Calculated properties

| Formula | Space group | Case | Method | Remark | Result | lab value |
|---|---|---|---|---|---|---|
| TiMo2Al | Fm-3m | same cell size and shape as TiRu2Al | GGA-PBE | - | DOS near E_F (about ±0.2 eV) 1.301 states/eV per atom; mean Fermi speed 3.399 10⁵ m/s | - |
| LiCaAgAl | F-43m | - | revTPSS | - | DOS near E_F (about ±0.2 eV) 0.549 states/eV per atom; mean Fermi speed 4.759 10⁵ m/s | - |
| MgAg2In | Fm-3m | - | DFT-LDA | - | DOS near E_F (about ±0.2 eV) 0.196 states/eV per atom; mean Fermi speed 14.50 10⁵ m/s | - |
| BaCu3O4 | Cmmm | - | DFT-LDA | - | DOS near E_F (about ±0.2 eV) 0.371 states/eV per atom | - |
| NaAuH2O2 | Pm | - | GGA-PBE | - | DOS near E_F (about ±0.2 eV) 0.109 states/eV per atom | - |
| Fe4Co5Pt | Cmmm | [001] axis strained by +1%, remaining dimensions unchanged | DFT-LDA | - | DOS near E_F (about ±0.2 eV) 1.050 states/eV per atom; spin polarisation near the Fermi level -64.08 %; maximum local spin moment 2.619 Bohr magnetons | - |
| RbMoRuAs2 | I-4m2 | uniaxial strain ∥ [110]: +0.8% | AM05 | - | DOS near E_F (about ±0.2 eV) 0.615 states/eV per atom | - |
| BiSe | Fm-3m | at 2 GPa | GGA-PBE | - | DOS near E_F (about ±0.2 eV) 0.733 states/eV per atom; mean Fermi speed 9.730 10⁵ m/s | - |
| PdCd2Zn | Pmm2 | - | r²SCAN | - | DOS near E_F (about ±0.2 eV) 0.295 states/eV per atom; mean Fermi speed 10.04 10⁵ m/s | - |
| PdPtSi2 | P21/m | same cell size and shape as PdNiSi2 | GGA-PBE | - | DOS near E_F (about ±0.2 eV) 0.231 states/eV per atom | - |
| TiAs | P63/mmc | -1.5% uniaxial strain along [1-100] | GGA-PBEsol | - | DOS near E_F (about ±0.2 eV) 0.454 states/eV per atom | - |
| PbSiGe2 | P3m1 | - | r²SCAN | - | DOS near E_F (about ±0.2 eV) 0.099 states/eV per atom | - |
| TaSiCSn | Pmm2 | - | r2SCAN+rVV10 | - | DOS near E_F (about ±0.2 eV) 0.512 states/eV per atom; mean Fermi speed 3.887 10⁵ m/s | - |
| Nb2VW3 | Cmmm | - | GGA-PBE | - | DOS near E_F (about ±0.2 eV) 0.726 states/eV per atom | - |
| Mn2P2S3Te3 | - | nanosheet, biaxially strained in plane by +2% | GGA-PBE | - | DOS near E_F (about ±0.2 eV) 0.367 states/eV per atom; spin polarisation near the Fermi level 56.32 %; maximum local spin moment 3.926 Bohr magnetons | - |
| HfTaMoC3 | P3m1 | +4.5% [1-100]/[11-20] shear strain | optB88-vdW | - | DOS near E_F (about ±0.2 eV) 0.400 states/eV per atom | - |
| Cu2GaAl2 | P3m1 | under an applied pressure of 8 GPa | GGA-PBEsol | - | DOS near E_F (about ±0.2 eV) 0.257 states/eV per atom | - |
| CsCl-type MnRh | - | - | GGA-PBE | - | DOS near E_F (about ±0.2 eV) 0.745 states/eV per atom; mean Fermi speed 4.125 10⁵ m/s; spin polarisation near the Fermi level 79.83 %; maximum local spin moment 3.427 Bohr magnetons | MnRh (tetragonal CuAu (L1_0) type, P4/mmm): ordered moment 2.3 μB (for Mn, 77 K, neutron diffraction) |
| ZrN | Fm-3m | same cell size and shape as TiN | DFT-LDA | - | DOS near E_F (about ±0.2 eV) 0.256 states/eV per atom; mean Fermi speed 12.30 10⁵ m/s | - |
| CuAlO2 | P3m1 | - | GGA-PBEsol | doubtful | DOS near E_F (about ±0.2 eV) 0.237 states/eV per atom | - |
| CaTiFe4 | F-43m | same cell size and shape as CaZrFe4 | GGA-PBEsol | doubtful | DOS near E_F (about ±0.2 eV) 0.759 states/eV per atom; spin polarisation near the Fermi level 24.44 %; maximum local spin moment 1.851 Bohr magnetons | - |
| B2 RuAl | - | (001) in-plane biaxial strain of +2.4% | DFT-LDA | - | DOS near E_F (about ±0.2 eV) 0.799 states/eV per atom; mean Fermi speed 5.499 10⁵ m/s | - |
| MgSc | Pm-3m | same cell size and shape as MgEr | PBEsol+U | - | DOS near E_F (about ±0.2 eV) 1.315 states/eV per atom; mean Fermi speed 3.068 10⁵ m/s | - |
| Fe2PtPd | Cmmm | - | WC | - | DOS near E_F (about ±0.2 eV) 0.638 states/eV per atom; mean Fermi speed 4.456 10⁵ m/s; spin polarisation near the Fermi level -45.24 %; maximum local spin moment 2.932 Bohr magnetons | - |